First-principles data

Compound; Space group; Case; Method; Remark; Result
monoclinic (P21/c) ZrO2 with La on 6.25% of the cation sites, Al on 6.25% of the cation sites and compensating vacancies on 3.12% of the O sites; -; stress-free, one quasi-random Zr28La2Al2O62 cell; r2SCAN+rVV10; -; "average clamped static dielectric constant 20.3; lowest eigenvalue of the clamped static dielectric tensor 17.5; middle eigenvalue of the static dielectric tensor at fixed strain 20.9; maximum principal static dielectric constant, strain-clamped 22.6"
monoclinic gallium(III) oxide; -; hydrogen–iron defect pair (H_i–Fe_Ga), charge +1, spin 5/2, on the Ga site with 6 O at a mean 2.00 Å, about Cs symmetry, nucleus: O with 1 H at 1.05 Å, 2 Ga at 1.93 Å and 1 Fe at 2.16 Å, 2.16 Å from the atom with the most spin; r2SCAN on HSE06 geometries; -; "¹⁷O quadrupole coupling constant 2.03 MHz; atomic spin population (Voronoi partitioning) 0.054 electrons"
[Sn(C2H4O7P2)(H2O)2]2- (solvent: water); -; "distorted seesaw, singlet, ligand bound by 2 phosphoryl O, protonated at alcohol O; ligand, in any protonation state: 1-hydroxyethane-1,1-diphosphonate"; B3LYP-D4/C-PCM with no outer waters; -; "bond length from Sn to the ligand's phosphoryl O 2.135 Å; distance from Sn to the nearest coordinated water oxygen 2.478 Å; length of the longest tin–water bond 2.553 Å"
La-doped wurtzite GaN with La on 4.17% of cation sites; -; fully relaxed, single Ga46La2N48 SQS, single domain; LDA; the same calculation in r2SCAN+rVV10 missed its lab check; "d33 3.4 pm/V; d31 -1.8 pm/V; d15 -4.5 pm/V; effective piezoelectric coefficient d33,f of a clamped film along c 2.41 pm/V"
Gd,Ge-codoped polar orthorhombic (Pca2_1) Hf0.5Zr0.5O2 with Gd on 6.25% and Ge on 3.12% of the cation sites and compensating vacancies on 1.56% of the O sites; -; zero stress, single Zr15Hf14Gd2GeO63 SQS, homogeneous polarization switching via Pbcm, O ions crossing the cation planes; HSE06 on r2SCAN+rVV10 geometries; 4f levels left out; computed band-gap energy (at the transition state) 5.02 eV
pristine TiN(100); -; "MoOF4 adsorbed on a full inhibitor layer of acetylacetone (enol) (bound by Hacac → C5H7O2* + ½ H2; 3.4 per nm²), 1.78 nm² supercell"; r2SCAN+rVV10; "its electronic state is in doubt; the adsorbed precursor is ionized, so this holds only at about one per cell"; "smallest separation between an F atom of the molecule and an H atom of an inhibitor 2.15 Å; Mo height of the precursor above the pristine layer's top heavy atom 2.6 Å; Bader net charge of the adsorbate -0.90 e"
Si2N2O (amorphous); -; one He atom, passing through a ring of 6 Si, 5 N and 1 O at one periodic cell's bottleneck, centred 1.97 Å from the nearest atom of the undisturbed structure, closest contact 2.09 Å between He of the gas and O of the glass; transition-state theory on r2SCAN+rVV10; "not checked against measurements; a learned potential made the glass; uncertain by an order of magnitude or more; a real film may be far more permeable"; "log10 permeability coefficient (mol m⁻¹ s⁻¹ Pa⁻¹) for that cell at 25 °C, dilute gas -26.4; log10 permeability coefficient (mol m⁻¹ s⁻¹ Pa⁻¹) for that cell at 200 °C, dilute gas -21.6; log10 permeability coefficient (mol m⁻¹ s⁻¹ Pa⁻¹) for that cell at 400 °C, dilute gas -19.2; log10 permeability coefficient (mol m⁻¹ s⁻¹ Pa⁻¹) for that cell at 900 °C, dilute gas -16.7"
the reaction MoO(C2H5)F3* + H* → MoOF3* + C2H6* on Mo(110); -; -; r2SCAN+rVV10//rev-vdW-DF2; the same calculation in rev-vdW-DF2 missed its lab check; barrier height from the separately adsorbed reactants 1.19 eV
Ag (elemental silver); Fm-3m, No. 225; freestanding 0.62 nm (100) film, 3 ML thick; r²SCAN; -; "relaxed interlayer distance between layers 1 and 2 from the top 2.016 Å; relaxed interlayer distance between layers 2 and 3 from the top 2.016 Å"
monoclinic ZrO2; P21/c; Sn on Zr's site, in its lowest form at each charge; r²SCAN; not checked against measurements; "relaxation volume ΔV_rel of the -2 charge state, Fermi energy at the valence band edge 15.5 Å³; relaxation volume in charge state -2 with the Fermi level at the conduction band minimum 15.2 Å³; sensitivity of the defect formation energy to biaxial tensile strain in the (001) plane, charge state -2, electron chemical potential at the VBM -255 meV/%; strain derivative of the defect formation energy under uniaxial tension along [100], charge state -2, Fermi level at the VBM -152 meV/%"
α-aluminum oxide; -; hydrogen–magnesium defect pair (H_i–Mg_Al), charge -1, spin 1/2, about C3 symmetry, nucleus: Al with 6 O at 1.88 to 1.97 Å and 1 H at 1.91 Å, 1.91 Å from the atom with the most spin; DD-PBE0 on HSE06 geometries; "this charge is never the stable one; the isotropic part lacks core polarization"; "isotropic component of the aluminum-27 hyperfine interaction -30.3 MHz; axial hyperfine coupling constant b of ²⁷Al with A∥ = a + 2b 3.20 MHz"
F-43m SiGe containing 2.2×10²⁰ cm⁻³ of Ga_Si defects (0.926% of Si sites); -; ordered alloy, periodic dopants in charge state q = 0, undoped lattice parameters from r2SCAN, w/o SOC; LAK on r2SCAN geometries; the same calculation in HSE06 missed its lab check; "optical hole mass with EF shifted rigidly in the undoped host bands to give the same hole count 0.304 m₀; unscreened Drude plasma frequency of the pure host with equivalent rigid-band hole doping 0.991 eV"
monoclinic HfO2(001) film on an amorphous SiO2 substrate; -; "Hf atom (bonded to 5 O at 1.97 to 2.17 Å; 2.3 Å from the defect's centre; 1.2 Å into the monoclinic HfO2 from the interface) at an O vacancy (charge +2; 0.5 Å into the monoclinic HfO2 from the interface) in a stack"; HSE06; "one small model of the interface; atoms move off their sites"; ground-state intrinsic atomic orbital (IAO) charge on the hafnium atom 1.61 e
symmetrical tilt grain boundary (11-22)[1-100] in hcp hafnium; -; -; r²SCAN; not checked against measurements; work of cohesion of the perfect crystal across the grain-boundary planes 4.30 J m-2
amorphous In-Ga-Zn oxide (In:Ga:Zn = 1:3:6); -; "O atom (bonded to 1 Ga and 2 Zn; to 1 Ga and 3 Zn without the defect; 3.91 Å from the defect) at interstitial H (charge +1; as a hydroxyl; nearest metals Ga at 2.4 Å, In at 2.6 Å, In at 2.6 Å, Zn at 2.7 Å and Zn at 2.9 Å)"; LAK on r2SCAN geometries; "such values missed their lab check; a learned potential made the glass"; oxygen-17 quadrupolar coupling C_Q 4.65 MHz
the aqueous cleavage of the Si-H bond of Si-H at a corner of a ten-atom cage cut from silicon and capped with H, as on a (111) face (a cluster model of silicon) by F⁻; -; 3 further explicit waters, etchant at 1 mol/L, associative path; LC-ωPBE-D3(BJ)/SMD//B3LYP-D4; this method missed its lab check; "activation free energy at 25 °C (largest rise from the reactants or any earlier minimum) 147.8 kJ mol⁻¹; log10 of the pseudo-first-order Eyring rate constant per bond in s⁻¹ at 25 °C and 1 mol/L etchant -13.1"
Si (silicon); -; tantalum at a substitutional site (TaSi), most stable configuration of each charge state; DD-r2SCAN; -; "relaxation volume ΔV_rel of the -1 charge state, Fermi energy at the valence band edge 9.6 Å³; relaxation volume in charge state -1 with the Fermi level at the conduction band minimum 12.4 Å³; sensitivity of the defect formation energy to biaxial tensile strain in the (001) plane, charge state -1, electron chemical potential at the VBM -75 meV/%; strain derivative of the defect formation energy under uniaxial tension along [110], charge state -1, Fermi level at the VBM -35 meV/%"
monoclinic hafnia; P21/c, No. 14; arsenic at the oxygen position (AsO), O site surrounded by 3 Hf atoms averaging 2.08 Å away, m_tot(q = +5) = 0 μB, m_tot(q = +4) = 1 μB, q = +4 not in its ground-state configuration; HSE06; "it has rearranged away from the named sites; one charge is never the lowest (negative U)"; "trap level Et − Ev (5+/4+) 2.78 eV; trap depth Ec − Et (5+/4+) 2.94 eV"
wet-etch reaction in which aqueous OH⁻ cleaves the Si-N bond of SiH(NH2)2-NHSiH3 (a molecular model of polysilazane or H-rich nitride); -; with 3 extra explicit water molecules and 1 M etchant, via an associative route; ωB97M-V/SMD//B3LYP-D4; "this method missed its lab check; ωB97M-V's Si-N barriers are far below those from measured etch rates"; "activation free energy at 25 °C (largest rise from the reactants or any earlier minimum) 56.6 kJ mol⁻¹; log10 of the pseudo-first-order Eyring rate constant per bond in s⁻¹ at 25 °C and 1 mol/L etchant 2.9; log10 of the bimolecular Eyring rate constant per bond (L mol⁻¹ s⁻¹, 25 °C, dilute limit) 2.9"
Al2Ca; Fd-3m, No. 227; randomly located calcium vacancy defects (V_Ca), 5.9 defects per 100 lattice sites, i.e. 18% of the Ca sublattice; r2SCAN on PBEsol geometries; -; "approximate percentage of the projected density of states at EF on Ca atoms 39 %; approximate percentage of the projected density of states at EF on Al atoms 61 %"
reaction Hf(N(CH3)2)2(NH2)* → Hf(N(CH3)2)(NH2)* + N(CH3)2* on Hf/N-terminated HfN(100); -; -; rev-vdW-DF2; the program warned about an electronic state; "d(Hf–N) at the transition state for the bond being cleaved 3.44 Å; ν_imag of the transition state (magnitude, slab frozen) 127 1/cm; net adsorbate charge at the transition state from Bader analysis -0.86 e; ZPVE correction to the forward barrier height -0.05 eV"
Ru (ruthenium metal); P63/mmc, No. 194; interstitial carbon diffusion; r2SCAN+rVV10 on rescaled r2SCAN geometries; the same calculation in r2SCAN missed its lab check on diffusivities; "activation barrier for 3D migration neglecting zero-point vibrational energy 1.59 eV; activation energy for three-dimensional migration including r2SCAN zero-point energy 1.58 eV"
gaseous SeMe(vinyl); -; name: methyl(vinyl)selenium; binary-encounter-Bethe (BEB) theory on Hartree-Fock orbitals with an ωB97M-V threshold; not checked against measurements; "Maxwellian-averaged ionization rate coefficient at an electron temperature of 2 eV 6.4e-16 m³/s; Maxwellian-averaged ionization rate coefficient at an electron temperature of 3 eV 3.9e-15 m³/s; Maxwellian-averaged ionization rate coefficient at an electron temperature of 5 eV 2.1e-14 m³/s; Maxwellian-averaged ionization rate coefficient at an electron temperature of 10 eV 9.3e-14 m³/s"
SiH2I2 adsorbed on Si-terminated CoSi2(111); -; -; detailed balance with unit sticking on rev-vdW-DF2; this method missed its lab check on binding energies; "log₁₀ of the desorption rate coefficient in s⁻¹ at 200 °C 11.8; log₁₀ of the desorption rate coefficient in s⁻¹ at 300 °C 12.5; log₁₀ of the desorption rate coefficient in s⁻¹ at 400 °C 13.1"
Ti2Ga3; P4/m, No. 83; r2SCAN-optimized geometry; LAK + Boltzmann transport with a constant mean free path; "the same calculation in r2SCAN missed its lab check; the mean Hall coefficient's sign depends on the scattering that is assumed"; "apparent carrier density 1/(e·abs(⟨RH⟩)) at 295 K 3.57 ×10²² cm⁻³; carrier Hall mobility normalised to a mean free path of 1 nm at 295 K 1.11 cm²/Vs"
MoPt2Si3; Pmc21, No. 26; r²SCAN meta-GGA geometry, axes labelled b, c, a from longest to shortest; HSE06 + Boltzmann transport with a constant relaxation time; "the same calculation in r2SCAN missed its lab check on Hall coefficients for a constant mean free path; so anisotropic that a polycrystal's value can lie far from the mean"; "normal Hall coefficient at 295 K (low field along a, negative for n-type conduction) -7.15 ×10⁻¹⁰ m³/C; ordinary Hall coefficient R0 at 295 K in a weak field parallel to b (negative for electron-like carriers) 1.45 ×10⁻¹⁰ m³/C; ordinary Hall coefficient R0 in the low-field limit (T = 295 K, H ∥ c, negative for electrons) 2.20 ×10⁻¹⁰ m³/C; ordinary RH at 295 K (low-field limit, directional average, negative if electron-like) -1.17 ×10⁻¹⁰ m³/C"
Cu(fcc)/Mo(bcc, 7 ML)/Cu(fcc) stack in the (111)/(110)/(111) orientation; -; layers named in order from the bottom, domain matching 10:8:10 in surface cells, strain within 1.1%, close-packed rows offset in azimuth by 6° then 6° relative to the preceding layer, two leads crystallographically aligned; r²SCAN; an idealized interface; "d_interlayer (Mo/top Cu) 2.26 Å; smallest Mo–Cu nearest-neighbour separation across the upper Mo/Cu interface 2.63 Å"
S⁻ formation from gas-phase S3⁻ by neutral loss of S2; -; parent molecule: trisulfur; ωB97M-V//ωB97X-D3(BJ); not checked against measurements; 0 K dissociation energy 2.90 eV
intralayer Pt interstitial in free-standing monolayer 1T-PtSe2; -; -; HSE06; "the same atoms are lower as another defect; such sites, shapes and spins missed their lab check"; "N_↑ − N_↓ (q = +1) 1 Bohr magnetons; N_↑ − N_↓ (q = 0) 0.0 Bohr magnetons; N_↑ − N_↓ (q = -1) 3 Bohr magnetons"
isolated neutral Ca–Zr diatomic system; -; μ < 0 if Zr is δ−, lowest-energy electronic solution found; scalar-relativistic r2SCAN; -; "dipole moment at a separation of 0.25 Å 2.12 D; dipole moment at a separation of 0.3 Å 1.18 D; dipole moment at a separation of 0.35 Å 2.59 D; dipole moment at a separation of 0.4 Å 1.74 D; dipole moment at a separation of 0.45 Å 1.37 D; dipole moment at a separation of 0.5 Å 1.24 D"
InGaZnO4; P2/m; F on O's site next to interstitial F, Ga and Zn ordered in rows, charge +1, spin 1/2, on the O site with 2 Ga and 2 Zn at a mean 1.99 Å, about C1 symmetry, nucleus: F with 1 Ga at 1.83 Å, part of the defect, 4.05 Å from the atom with the most spin; r2SCAN on HSE06 geometries; in a test radical the isotropic part was over 25% off the all-electron value; "a_iso(¹⁹F) -1.01 MHz; anisotropic ¹⁹F hyperfine constant b (A∥ = a + 2b) 1.73 MHz"
coherently strained Zn on Ru(0001); -; -; r2SCAN+rVV10; this method missed its lab check on wetting; "energy per atom to add ML 1, referenced to strain-free bulk metal (negative if wetting) -0.83 eV; differential formation energy per atom of monolayer 2 (reference: unstrained bulk metal) -0.14 eV; differential formation energy per atom of monolayer 3 (reference: unstrained bulk metal) -0.06 eV; surface energy change Δγ at 1 ML, with the film metal referenced to its bulk -2.11 J m-2; binding energy per atom of the first monolayer relative to free atoms (positive = bound) 2.51 eV; ΔE_bury per atom (first ML beneath one substrate layer) 0.92 eV"